{"compound": "unsupported (001) nanosheet comprising 6 cationic layers of m-HfO2 (P21/c)", "system": "p(2×1), clean surfaces, 2 substitutional Nd at Hf sites with 1 O vacancy per 53 Å² cell, dopants in the surface cation layer", "method": "r2SCAN+rVV10", "remark": "this method missed its lab check; includes a lasting rearrangement of the host; the doped film is only metastable with the dopants in the middle", "segregation energy from the film's middle (negative if favorable) [eV per Nd]": -1.602}